| crystal | symmetry | case | method | result |
|---|---|---|---|---|
| BiGaH6 | Fm-3m, #225 | on the lattice of BiAlH6 | PBEsol | mean nearest-neighbor separation 1.796 Å; average Ga-site bond length (6 nearest neighbors) 1.754 Å |
| Fe3CoNi8 | P2/m, #10 | +2.25% uniaxial strain along [001], other dimensions held | PBE | mean nearest-neighbor separation 2.507 Å; shortest center-to-vertex distance in the Fe coordination polyhedron 2.497 Å; longest Fe bond length in the first coordination shell 2.579 Å |
| SnCuO2 | - | 2D sheet, +1.6% uniaxial strain along a shortest lattice vector, other dimensions held | PBEsol | mean nearest-neighbor separation 2.008 Å; separation of the outermost nuclei along the surface normal 1.494 Å; shortest center-to-vertex distance in the O coordination polyhedron 1.926 Å; longest O bond length in the first coordination shell 1.951 Å |
| Cu2MgHfO4 | P-3m1, #164 | on the lattice of Cu2CdHfO4 | PBE | mean nearest-neighbor separation 1.935 Å; average Mg-site bond length (6 nearest neighbors) 2.241 Å |
| TiSO5 | Pnma, #62 | +3% shear strain between [100] and [001] | PBE | mean nearest-neighbor separation 1.572 Å; shortest center-to-vertex distance in the Ti coordination polyhedron 1.795 Å; longest Ti bond length in the first coordination shell 2.179 Å |
| CoPd | Pm | +2.25% shear strain between [001] and [010] | PBEsol | mean nearest-neighbor separation 2.518 Å; shortest center-to-vertex distance in the Co coordination polyhedron 2.447 Å; longest Co bond length in the first coordination shell 2.805 Å |
| SrCoSO | Cmcm, #63 | on the lattice of BaCoSO | PBE | mean nearest-neighbor separation 2.282 Å; average Sr-site bond length (10 nearest neighbors) 3.110 Å |
| ordered InTe0.25Se0.375S0.375 | P3m1, #156 | - | PBE+D3(BJ) | mean nearest-neighbor separation 2.665 Å; lattice parameter a 4.058 Å; unit-cell edge length c 33.03 Å; average In-site bond length (4 nearest neighbors) 2.698 Å |
| ordered Mg0.25Zn0.75S | Pm, #6 | +2.4% uniaxial strain along [010], other dimensions held | PBEsol | mean nearest-neighbor separation 2.346 Å; shortest center-to-vertex distance in the S coordination polyhedron 2.315 Å; longest S bond length in the first coordination shell 2.458 Å |
| ordered Zr0.5Hf0.5Si | Pmmm, #47 | on the lattice of ZrTiSi2 | r2SCAN | mean nearest-neighbor separation 2.712 Å; average Hf-site bond length (12 nearest neighbors) 2.852 Å |
| ZrSnTe4 | - | sheet | PBE | mean nearest-neighbor separation 2.927 Å; separation of the outermost nuclei along the surface normal 3.581 Å; lattice parameter a 3.990 Å; cell parameter along the b axis 7.269 Å; average Te-site bond length (3 nearest neighbors) 2.961 Å |
| Ta4N5 | I4/m | +2% biaxial strain in the (110) plane, other dimensions held | PBEsol | mean nearest-neighbor separation 2.128 Å; shortest center-to-vertex distance in the N coordination polyhedron 2.086 Å; longest N bond length in the first coordination shell 2.230 Å |